First-principles data

[HSE06] wurtzite ZnO with a Mg cation site fraction of 50% and every dopant column along c fully occupied, supercell of Zn24Mg24O48, σ_ij = 0 for all components (remark: the same calculation in r2SCAN+rVV10 missed its lab check): optical permittivity perpendicular to c = 3.16, optical permittivity along c = 3.22
[LDA] wurtzite GaN with Zn on 6.25% of the cation sites and W on 2.08% of the cation sites, stress-free, one quasi-random Ga44Zn3WN48 cell (remark: the same calculation in r2SCAN+rVV10 missed its lab check): optical permittivity perpendicular to c = 5.93, optical permittivity along c = 6.19
[r²SCAN+rVV10] GaN (wurtzite), Gd content 16.7% of cation sites, (0001) film, equibiaxial strain -3%, one SQS realization, cell contents Ga40Gd8N48 (remark: this method missed its lab check): optical permittivity perpendicular to c = 5.76, optical permittivity along c = 6.05
[r²SCAN+rVV10] Al0.83Sc0.17N (wurtzite), La content 4.17% of cation sites, stress-free, Al38Sc8La2N48 SQS supercell, one configuration (remark: this method missed its lab check): optical permittivity perpendicular to c = 4.86, optical permittivity along c = 4.99